| crystal | space group | case | functional | remark | result | lab value |
|---|---|---|---|---|---|---|
| FeAl6 | Cmcm | arsenic atom occupying an iron lattice site (As_{Fe}), 1 in 4 | r2SCAN meta-GGA | - | substitutional energy 2.81 eV | - |
| Ga4AlSb5 | I-4 | - | GGA-PBEsol | - | computed largest Eg near the Fermi energy 0.298 eV; computed energy gap between occupied and unoccupied states 0.298 eV | Al0.2Ga0.8Sb (alloy, F-43m): band gap = 0.94 eV (300 K, cast ingot, p-type 8.6e17 to 2.8e18 cm-3, optical) |
| HfPtSi | Pnma | bismuth atom occupying a silicon lattice site (Bi_{Si}), 1 in 8 | GGA-PBEsol | - | substitutional energy 3.36 eV | - |
| InCrO3 | Pnma | (100) surface, 5.4 Å film | PBEsol+DMFT | not the ground state | largest screened d-shell local moment in the paramagnetic phase 2.872 μ_B; largest unscreened (instantaneous) d-shell local moment 3.020 μ_B | - |
| AlInSb2 | Amm2 | - | r2SCAN meta-GGA | doubtful: it includes the strain energy of another functional's geometry | excess enthalpy over a mechanical mixture of Cmcm InSb and Cmcm AlSb 33.90 meV/atom | - |
| HfZr3S6 | C2/m | (010) surface, 5.3 Å film | HSE06 hybrid DFT | - | computed band-gap energy 0.00 eV | - |
| MoNi2Si3 | R3m | - | GGA-PBEsol | - | near-Fermi-level density of states (DOS, window half-width ≈ 0.4 eV) 0.477 states/eV per atom | - |
| Ta4CoP | P4/mcc | tellurium atom occupying a phosphorus lattice site (Te_{P}), 1 in 4 | HSE06 hybrid DFT | doubtful: it includes the strain energy of another functional's geometry | substitutional energy 3.66 eV | - |
| D022 Pd3In | - | lutetium atom occupying a palladium lattice site (Lu_{Pd}) (site 1 of 2), 4.17% Lu | r2SCAN meta-GGA | - | a-axis lattice constant 4.146 angstrom; c lattice constant 7.565 angstrom; ⟨d⟩ from the doped site to its 12 NNs 2.881 angstrom; atomic volume change ΔΩ/Ω0 1.684 % | - |
| CoNi2Sb | P4/mmm | silicon atom occupying an antimony lattice site (Si_{Sb}), 1 in 8 | r2SCAN meta-GGA | - | a-axis lattice constant 3.624 angstrom; c lattice constant 3.703 angstrom; ⟨d⟩ from the doped site to its 12 NNs 2.496 angstrom; atomic volume change ΔΩ/Ω0 -2.032 % | - |
| Zr4AuGaN2 | P-6m2 | (11-20) surface, 6.5 Å film | GGA-PBEsol | - | surface energy 1.88 J/m2 | - |
| Zn5STe4 | Imm2 | (100) facet, 4.2 Å film | HSE06 hybrid DFT | - | computed band-gap energy 3.38 eV | - |